We ran DFT (r2SCAN) on Pd4Cu3Ge [I4/mmm] (+2.4% (001) biaxial strain) and found that its strain perpendicular to the (001) plane is -2.739 %.
We ran DFT (PBEsol) on MgMnSe2 [P-4m2] (-1% (001) biaxial strain) and found that its strain perpendicular to the (001) plane is 1.499 %.
When potassium hexabromoplatinate [P4/mnc] (+0.75% (001) biaxial strain) is calculated with DFT (PBEsol), the strain perpendicular to the (001) plane is -0.748 %.
We ran DFT (r2SCAN) on Pt9AuSn2 [P4/mmm] (+3% (001) biaxial strain) and found that its strain perpendicular to the (001) plane is -4.376 %.
When Hf2Ir2Co2InGa [P-4m2] (+2% (001) biaxial strain) is calculated with DFT (r2SCAN), the strain perpendicular to the (001) plane is -1.347 %.
When PtZn8 [I4/mmm] (-1% (001) biaxial strain) is calculated with DFT (r2SCAN), the strain perpendicular to the (001) plane is 1.372 %.
When Ir3Pt2Al5 [P4/mmm] (+1% (001) biaxial strain) is calculated with DFT (r2SCAN), the strain perpendicular to the (001) plane is -1.570 %.
We ran DFT (PBEsol) on FeTi2Ga2 [P4/mbm] (+1.5% (001) biaxial strain) and found that its strain perpendicular to the (001) plane is -1.518 %.
When MnCu2Zn [P4/mmm] (-0.5% biaxial strain in the (001) plane) is calculated with DFT (PBEsol), the strain perpendicular to the (001) plane is 0.762 %.
When TiRuAl5 [P4/mmm] (-1% (001) biaxial strain) is calculated with DFT (r2SCAN), the strain perpendicular to the (001) plane is 0.734 %.
We ran DFT (r2SCAN) on Pt6ZnSb [P4/mmm] (+2.4% (001) biaxial strain) and found that its strain perpendicular to the (001) plane is -3.135 %.
When Ti3Mo4 [I4/mmm] (+0.8% (001) biaxial strain) is calculated with DFT (r2SCAN), the strain perpendicular to the (001) plane is -0.706 %.
When MgHfPtZn [P4_2/mmc] (+2.4% (001) biaxial strain) is calculated with DFT (r2SCAN), the strain perpendicular to the (001) plane is -3.702 %.
When Pb4MnSe2Te3 [I4mm] (+1.2% (001) biaxial strain) is calculated with hybrid DFT (HSE06) (remark: not the ground state), the strain perpendicular to the (001) plane is -0.229 %.
When Sr3Cu2Fe2O5S2 [I4/mmm] (-2% (001) biaxial strain) is calculated with DFT (r2SCAN), the strain perpendicular to the (001) plane is 1.802 %.
We ran DFT (r2SCAN) on Hf6Zn4InPb [I4/mmm] (+2% (001) biaxial strain) and found that its strain perpendicular to the (001) plane is -2.443 %.
We ran hybrid DFT (HSE06) on Sn3Ge3Se5Te [P4mm] (-1.6% (001) biaxial strain) and found that its strain perpendicular to the (001) plane is 0.366 %.
We ran DFT (PBEsol) on NdNi4Cu [Cmmm] (+0.75% (001) biaxial strain) and found that its strain perpendicular to the (001) plane is -0.598 %.
We ran DFT (r2SCAN) on Mo4IrRhCu2 [P4/mmm] (-4.5% (001) biaxial strain) and found that its strain perpendicular to the (001) plane is 4.388 %.
We ran DFT (PBEsol) on anatase TiO2 [I41/amd] (-2% biaxial strain in the (001) plane) and found that its strain perpendicular to the (001) plane is 3.316 %.
When Ag3CuS2 [I4_1/a] (+0.8% (001) biaxial strain) is calculated with DFT (r2SCAN), the strain perpendicular to the (001) plane is -0.784 %.
When SrZrSb [I4/mmm] (+2.4% (001) biaxial strain) is calculated with DFT (r2SCAN), the strain perpendicular to the (001) plane is -2.027 %.
When BaCuTe2 [P4/nmm] (+1% (001) biaxial strain) is calculated with DFT (r2SCAN), the strain perpendicular to the (001) plane is -0.658 %.
When Sc2PdSb3 [P-4m2] (+1.5% (001) biaxial strain) is calculated with DFT (r2SCAN), the strain perpendicular to the (001) plane is -1.535 %.
When Zr5TaGe4 [P4/m] (+1% (001) biaxial strain) is calculated with DFT (r2SCAN), the strain perpendicular to the (001) plane is -0.863 %.
When Mn2Co4SiGe [P4/mmm] (-1% (001) biaxial strain) is calculated with DFT (r2SCAN), the strain perpendicular to the (001) plane is 1.127 %.
We ran DFT (r2SCAN) on YFeIrSi2 [I-4m2] (-2% (001) biaxial strain) and found that its strain perpendicular to the (001) plane is 1.577 %.
We ran DFT (r2SCAN) on KHg4Bi3 [P4/mmm] (-1.5% biaxial strain in the (001) plane) and found that its strain perpendicular to the (001) plane is 2.512 %.
When Mn3CoNi4 [P4/mmm] (-1.5% (001) biaxial strain) is calculated with DFT (PBEsol), the strain perpendicular to the (001) plane is 1.510 %.
When SrMnSb2 [P4/nmm] (+1.5% biaxial strain in the (001) plane) is calculated with DFT (r2SCAN), the strain perpendicular to the (001) plane is -1.094 %.
When Cr5B3 [I4/mcm] (-1.5% biaxial strain in the (001) plane) is calculated with DFT (r2SCAN), the strain perpendicular to the (001) plane is 1.040 %.
We ran DFT (r2SCAN) on Zr8Rh2FeNi [P4212] (-2.25% biaxial strain in the (001) plane) and found that its strain perpendicular to the (001) plane is 2.216 %.